Computed values

| crystal | system | functional | remark | O Bader charge (ground state) [e] | QTAIM charge of O in the presence of the core hole, including the hole's charge [e] | ΔN_Bader of the adsorbate (core-hole state minus ground state, overestimates charge transfer) |
|---|---|---|---|---|---|---|
| clean m-HfO2(001) | O atom (bonded to H and C, and to Hf of the surface; donating an H bond to O) of intact adsorbed hexafluoroacetylacetone (enol), coverage 0.95 per nm² | r²SCAN on r²SCAN+rVV10 geometries | the surface is metastable, as it has a lower form; at best metastable, as a reacted form is lower; a bond of the surface opens | -1.21 | -0.74 | 0.30 |